DFT results

Q: What does r²SCAN give for a Ga atom (bonded to 3 O and 1 H; to 4 O without the defect; 1.76 Å from the defect) at an O vacancy holding two H (charge +2; as one H on metal and a hydroxyl; the missing O was bonded to 2 Ga and 1 Zn; nearest metals Ga at 1.8 Å, Ga at 1.9 Å, Zn at 2.3 Å, Zn at 2.7 Å and Zn at 3.6 Å) in amorphous GaZnO_x (Ga/Zn = 1/2) (remark: such values missed their lab check; a learned potential made the glass)?
A: The ⁷¹Ga quadrupole coupling C_Q (eQV_zz/h) is -32.9 MHz and the EFG asymmetry parameter η is 0.87.

Task: estimate the LAK on r2SCAN geometries result for a Ga atom (bonded to 4 O; to 5 O without the defect; 3.23 Å from the defect) at an O vacancy (charge +2; the missing O was bonded to 1 In, 1 Ga and 1 Zn; nearest metals In at 2.4 Å, Zn at 2.4 Å, Ga at 3.2 Å, Ga at 3.3 Å and In at 3.4 Å) in amorphous In-Ga-Zn oxide (In:Ga:Zn = 1:3:2) (remark: such values missed their lab check; a learned potential made the glass; includes a lasting rearrangement of the glass).
Answer: ⁷¹Ga quadrupole coupling C_Q (eQV_zz/h) 15.8 MHz

Task: estimate the r²SCAN result for a Ga atom (bonded to 4 O at 1.83 to 1.87 Å) in amorphous oxide with a metal composition of In:Ga:Zn = 1:1:2 (quenched sample no. 6, free of defects) (remark: such values missed their lab check; a learned potential made the glass).
Answer: ⁷¹Ga quadrupole coupling C_Q (eQV_zz/h) -15.1 MHz and EFG asymmetry parameter η 0.71

Q: What does LAK on r2SCAN geometries give for a Ga atom (bonded to 4 O; 2.42 Å from the defect) at interstitial H (charge +1; as a hydroxyl; nearest metals Zn at 2.3 Å, Ga at 2.4 Å, Zn at 2.8 Å, In at 3.0 Å and Ga at 3.1 Å) in amorphous InGaZnO4 (remark: such values missed their lab check; a learned potential made the glass; the structure isn't a minimum in HSE06; includes a lasting rearrangement of the glass)?
A: The ⁷¹Ga quadrupole coupling C_Q (eQV_zz/h) is -2.1 MHz.

Q: What does HSE06 on r2SCAN geometries give for a Ga atom (bonded to 5 O; 3.41 Å from the defect) at interstitial H (charge -1; as H on metal; nearest metals Ga at 1.5 Å, Ga at 2.9 Å, Ga at 2.9 Å, Ga at 3.0 Å and Ga at 3.3 Å) in amorphous Ga2O3 (remark: such values missed their lab check; a learned potential made the glass; usually not the lowest form at this charge)?
A: The ⁷¹Ga quadrupole coupling C_Q (eQV_zz/h) is 13.1 MHz.

Q: What does LAK on r2SCAN geometries give for a Ga atom (bonded to 4 O; to 5 O without the defect; 2.49 Å from the defect) at an O vacancy (charge 0; the missing O was bonded to 1 In and 2 Ga; nearest metals In at 1.4 Å, Ga at 2.0 Å, Ga at 2.5 Å, Zn at 3.5 Å and Ga at 3.5 Å) in amorphous oxide with a metal composition of In:Ga:Zn = 2:3:1 (remark: such values missed their lab check; a learned potential made the glass)?
A: The ⁷¹Ga quadrupole coupling C_Q (eQV_zz/h) is -12.6 MHz.

Q: What does r²SCAN give for a Ga atom (bonded to 4 O at 1.82 to 1.86 Å) (the 3rd highest in coupling of 3 such) in amorphous Ga-Zn oxide (Ga:Zn = 5:1) (defect-free, quenched sample 1) (remark: such values missed their lab check; a learned potential made the glass)?
A: The ⁷¹Ga quadrupole coupling C_Q (eQV_zz/h) is -8.0 MHz and the EFG asymmetry parameter η is 0.70.

Task: estimate the HSE06 on r2SCAN geometries result for a Ga atom (bonded to 4 O; to 5 O without the defect; 2.67 Å from the defect) at interstitial H (charge +1; as a hydroxyl; nearest metals Ga at 2.4 Å, Ga at 2.4 Å, Ga at 2.7 Å, Ga at 2.8 Å and Ga at 3.2 Å) in amorphous In-Ga-Zn oxide (In:Ga:Zn = 1:2:1) (remark: such values missed their lab check; a learned potential made the glass; includes a lasting rearrangement of the glass; the sign means little, as η is near 1).
Answer: ⁷¹Ga quadrupole coupling C_Q (eQV_zz/h) -15.0 MHz

Q: What does r²SCAN give for a Ga atom (with a share of the trapped electrons; neighbours O at 1.89, 1.90 and 1.90 Å; nearest metal In at 2.59 Å; 2.83 Å from the defect) at interstitial H (charge -1; as a hydroxyl; nearest metals Zn at 2.3 Å, Zn at 2.4 Å, Ga at 2.7 Å, Zn at 2.7 Å and Ga at 2.7 Å) in amorphous oxide with a metal composition of In:Ga:Zn = 2:2:1 (remark: such values missed their lab check; a learned potential made the glass; the structure isn't a minimum in HSE06; metals trap two of the electrons, and in HSE06 such forms are almost never as stable as charge +1)?
A: The ⁷¹Ga quadrupole coupling C_Q (eQV_zz/h) is -14.9 MHz and the EFG asymmetry parameter η is 0.31.

Task: estimate the r²SCAN result for a Ga atom (bonded to 4 O; 3.40 Å from the defect) at an O vacancy (charge 0; the missing O was bonded to 4 In; nearest metals In at 1.7 Å, In at 2.1 Å, In at 2.2 Å, In at 2.4 Å and Ga at 3.4 Å) in amorphous In-Ga-Zn oxide (In:Ga:Zn = 3:1:2) (remark: such values missed their lab check; a learned potential made the glass; includes a lasting rearrangement of the glass; the sign means little, as η is near 1).
Answer: ⁷¹Ga quadrupole coupling C_Q (eQV_zz/h) 15.7 MHz and EFG asymmetry parameter η 0.91

Q: What does LAK on r2SCAN geometries give for a Ga atom (with a share of the trapped electrons; neighbours O at 1.86, 1.89 and 1.97 Å; nearest metal In at 2.77 Å; 1.41 Å from the defect) at an O vacancy holding one H (charge -1; as H on metal; the missing O was bonded to 1 In and 2 Ga; nearest metals Ga at 1.4 Å, In at 1.9 Å, Ga at 2.1 Å, In at 3.4 Å and Ga at 3.5 Å) in amorphous oxide with a metal composition of In:Ga:Zn = 1:4:1 (remark: such values missed their lab check; a learned potential made the glass; metals trap two of the electrons, and in HSE06 such forms are almost never as stable as charge +1)?
A: The ⁷¹Ga quadrupole coupling C_Q (eQV_zz/h) is -19.2 MHz and the EFG asymmetry parameter η is 0.74.

Task: estimate the r²SCAN result for a Ga atom (bonded to 4 O; 3.93 Å from the defect) at an O vacancy (charge +2; the missing O was bonded to 2 In, 1 Ga and 1 Zn; nearest metals Ga at 2.3 Å, In at 2.3 Å, In at 2.5 Å, Zn at 2.7 Å and In at 3.6 Å) in amorphous oxide with a metal composition of In:Ga:Zn = 4:1:1 (remark: such values missed their lab check; a learned potential made the glass; includes a lasting rearrangement of the glass).
Answer: ⁷¹Ga quadrupole coupling C_Q (eQV_zz/h) 27.1 MHz and EFG asymmetry parameter η 0.81

Q: What does LAK on r2SCAN geometries give for a Ga atom (bonded to 4 O; 3.05 Å from the defect) at interstitial H (charge -1; as a hydroxyl; nearest metals Ga at 2.3 Å, Ga at 2.6 Å, Ga at 2.7 Å, In at 2.8 Å and Ga at 3.1 Å) in amorphous InGaO_x (In/Ga = 1/2) (remark: such values missed their lab check; a learned potential made the glass; metals trap two of the electrons, and in HSE06 such forms are almost never as stable as charge +1; includes a lasting rearrangement of the glass)?
A: The ⁷¹Ga quadrupole coupling C_Q (eQV_zz/h) is -17.6 MHz.

Q: What does HSE06 on r2SCAN geometries give for a Ga atom (bonded to 4 O at 1.81 to 1.92 Å) (the lower in coupling of 2 such) in amorphous oxide with a metal composition of In:Ga:Zn = 1:3:6 (quenched sample no. 4, free of defects) (remark: such values missed their lab check; a learned potential made the glass; the sign means little, as η is near 1)?
A: The ⁷¹Ga quadrupole coupling C_Q (eQV_zz/h) is -24.8 MHz.

Task: estimate the r²SCAN result for a Ga atom (bonded to 4 O; 3.79 Å from the defect) at an O vacancy holding one H (charge +1; as H on metal; the missing O was bonded to 3 In and 1 Ga; nearest metals In at 2.1 Å, In at 2.4 Å, In at 2.5 Å, Ga at 3.2 Å and Ga at 3.4 Å) in amorphous InGaO_x (In/Ga = 3/1) (remark: such values missed their lab check; a learned potential made the glass; includes a lasting rearrangement of the glass).
Answer: ⁷¹Ga quadrupole coupling C_Q (eQV_zz/h) -9.5 MHz and EFG asymmetry parameter η 0.30

Task: estimate the HSE06 on r2SCAN geometries result for a Ga atom (bonded to 4 O at 1.80 to 1.89 Å) (the higher in coupling of 2 such) in amorphous InGaO_x (In/Ga = 2/1) (quenched sample no. 1, free of defects) (remark: such values missed their lab check; a learned potential made the glass).
Answer: ⁷¹Ga quadrupole coupling C_Q (eQV_zz/h) 19.8 MHz

Task: estimate the r²SCAN result for a Ga atom (bonded to 4 O; 3.82 Å from the defect) at an O vacancy holding one H (charge +1; as H on metal; the missing O was bonded to 3 In and 1 Ga; nearest metals Ga at 2.1 Å, In at 2.2 Å, In at 2.3 Å, In at 2.6 Å and Zn at 3.6 Å) in amorphous In-Ga-Zn oxide (In:Ga:Zn = 3:2:1) (remark: such values missed their lab check; a learned potential made the glass).
Answer: ⁷¹Ga quadrupole coupling C_Q (eQV_zz/h) 9.7 MHz and EFG asymmetry parameter η 0.63

Q: What does HSE06 on r2SCAN geometries give for a Ga atom (bonded to 4 O; 3.75 Å from the defect) at an O vacancy (charge +2; the missing O was bonded to 3 In and 1 Zn; nearest metals In at 2.2 Å, In at 2.2 Å, In at 2.4 Å, Zn at 2.9 Å and In at 3.6 Å) in amorphous oxide with a metal composition of In:Ga:Zn = 2:1:1 (remark: such values missed their lab check; a learned potential made the glass; includes a lasting rearrangement of the glass)?
A: The ⁷¹Ga quadrupole coupling C_Q (eQV_zz/h) is -9.2 MHz.

Q: What does r²SCAN give for a Ga atom (bonded to 4 O; 3.18 Å from the defect) at interstitial H (charge +1; as a hydroxyl; nearest metals Zn at 2.5 Å, In at 2.6 Å, In at 2.7 Å, In at 3.1 Å and Ga at 3.2 Å) in amorphous oxide with a metal composition of In:Ga:Zn = 5:1:6 (remark: such values missed their lab check; a learned potential made the glass)?
A: The ⁷¹Ga quadrupole coupling C_Q (eQV_zz/h) is 15.2 MHz and the EFG asymmetry parameter η is 0.33.